Mg$_2$SeTe$_3$Zn$_2$ (R3m), under uniaxial strain of +1% in the [11-20] direction by DFT (PBEsol) (remark: without LO-TO splitting) -> top optical phonon 287 cm⁻¹